Compound & Space group & Functional & Shear modulus [GPa] & Young's modulus [GPa] & Poisson ratio & Density [g/cm³] & Hydrostatic bulk modulus [GPa] & Universal anisotropy index \\
\hline
Sr₃Mg₇In₄ & C2/m, No. 12 & DFT-r2SCAN & 22.4 & 55.6 & 0.24 & 3.80 & 35.3 & 1.1 \\
Ca₂Rh₂Sn₃ & C2/m, No. 12 & DFT-r2SCAN & 39.1 & 101 & 0.29 & 6.79 & 75.6 & 0.80 \\